PBEsol predicts that Be9MgGa2 (space group P-62m) has a density ρ of 3.061 g cm⁻³, an avg. NN distance rNN of 2.296 Å, an a-axis length of 4.215 Å, a c-axis length of 8.632 Å, an avg. distance from Mg to its 12 NNs of 2.676 Å and an avg. distance from Ga to its 12 NNs of 2.677 Å. PBE gives a neutral Br vacancy (VBr) in Cs₃RbBr₂I₂ (space group R-3m, rhombohedral) (32-atom host supercell, chemical potentials taken from the elemental phases) (remark: doubtful: it includes the strain energy of another functional's geometry) a defect formation energy of 4.07 eV.